Simulation summary

| Crystal | System | Functional | Remark | Result |
|---|---|---|---|---|
| the reaction AlBrCl2* → AlCl2* + Br* on Al-terminated D023-ZrAl3(110) | - | rev-vdW-DF2 | this method missed its lab check | activation energy (E_a) relative to the adsorbed reactant state 0.06 eV; TS energy vs. gas-phase reactant -2.21 eV |
| Ir(acac)(CO)2* → Ir(CH3C(O)CC(CH3)O)(CO)2* + H* on Ir(111) with 11.2 preadsorbed Al atoms per nm² | 1.61 nm² cell, acac: acetylacetonate | rev-vdW-DF2 | this method missed its lab check on clean surfaces' barriers; the surface itself rearranges; a bond is so stretched that an adsorbate may be little more than its pieces; the layer rearranges into a higher form than its reference, and a lower one may exist; it may split as it lands; the barrier may be far too high, as the path may not begin at the reactant's lowest pose; the search may have missed a lower arrangement of the layer; the barrier may be too low, as DFT didn't follow the whole path | activation energy (E_a) relative to the adsorbed reactant state 1.25 eV |
| the reaction SiH3CH3* → SiH2CH3* + H* on Si-terminated C54-TiSi2(111) precovered with 5.9 I per nm² | 1.36 nm² cell | RPBE//rev-vdW-DF2 | the layer has a lower arrangement that the search missed; the layer rearranges into a higher form than its reference, and a lower one may exist; the reactant is unbound in this method, so this means little | activation energy (E_a) relative to the adsorbed reactant state 1.17 eV |
| reaction SiH3N(CH3)2* → N(CH3)2* + SiH3* on Ru/Si-terminated CsCl-type RuSi(110) precovered with 4.1 N(CH3)2 per nm² | slab cell with a surface area of 0.97 nm² | optB88-vdW//rev-vdW-DF2 | the same calculation in rev-vdW-DF2 missed its lab check on clean surfaces' barriers; the surface itself rearranges; the layer rearranges into a higher form than its reference, and a lower one may exist; a pose with a barely broken bond is lower; an adsorbed state may be short-lived; the saddle has no imaginary mode on a rigid slab; further bonds break past the saddle | activation energy (E_a) relative to the adsorbed reactant state 1.66 eV |
| CH3CH2NCH2(ads) → CH2CH2NCH2(ads) + H(ads) on Al-terminated Ni2Al3(10-11) | - | rev-vdW-DF2 | this method missed its lab check | activation energy (E_a) relative to the adsorbed reactant state 1.65 eV; TS energy vs. gas-phase reactant -0.92 eV |
| reaction Co(acac)3* → Co(acac)2* + acac* on Si-terminated CoSi2(111) precovered with 16.1 Si per nm² | 1.49 nm² cell, acac: acetylacetonate | RPBE//rev-vdW-DF2 | the barrier may be far too high, as the path may not begin at the reactant's lowest pose; DFT didn't follow the whole path; the reactant is unbound in this method, so this means little | activation energy (E_a) relative to the adsorbed reactant state 0.73 eV |
| elementary step CH3CCHC* → CH2CCHC* + H* on the Al/Cu-terminated θ-CuAl2(101) surface | - | r2SCAN+rVV10//rev-vdW-DF2 | the same calculation in rev-vdW-DF2 missed its lab check | activation energy (E_a) relative to the adsorbed reactant state 1.39 eV |
| reaction Rh(C2H4)2(acac)* → Rh(C2H4)(acac)* + C2H4* on Rh(111) precovered with 11.4 Al per nm² | 1.57 nm² cell, acac: acetylacetonate | RPBE//rev-vdW-DF2 | the surface itself rearranges; it may split as it lands; the layer has a lower arrangement that the search missed; the barrier may be far too high, as the path may not begin at the reactant's lowest pose; the search may have missed a lower arrangement of the layer | activation energy (E_a) relative to the adsorbed reactant state 0.99 eV |
| decomposition of surface-bound H2O to surface-bound OH and H on Ru(10-15) with 5.9 coadsorbed C2H5 per nm² | slab cell with a surface area of 1.35 nm² | optB88-vdW//rev-vdW-DF2 | the same calculation in rev-vdW-DF2 missed its lab check on clean surfaces' barriers; the layer has a lower arrangement that the search missed; the search may have missed a lower arrangement of the layer | activation energy (E_a) relative to the adsorbed reactant state 0.72 eV |
| the reaction Ni(iPr-amd)2* → Ni(iPr-amd)* + iPr-amd* on Al/Ni-terminated NiAl(110) | iPr-amd: N,N'-diisopropylacetamidinate | optB88-vdW//rev-vdW-DF2 | the same calculation in rev-vdW-DF2 missed its lab check | activation energy (E_a) relative to the adsorbed reactant state 0.19 eV; TS energy vs. gas-phase reactant -2.18 eV |
| the reaction BH2N(C(CH3)(NCH(CH3)2))(CH(CH3)2)* → BHN(C(CH3)(NCH(CH3)2))(CH(CH3)2)* + H* on Co(0001) | - | r2SCAN+rVV10//rev-vdW-DF2 | the same calculation in rev-vdW-DF2 missed its lab check; a lower, chelated state may have been missed; its magnetic state may differ from rev-vdW-DF2's | activation energy (E_a) relative to the adsorbed reactant state 0.53 eV |
| reaction CH3C(CH)CH3* → CH3CCH3* + CH* on Mo/Si-terminated tetragonal MoSi2(110) | - | RPBE//rev-vdW-DF2 | the barrier may be too low, as DFT didn't follow the whole path | activation energy (E_a) relative to the adsorbed reactant state 0.56 eV |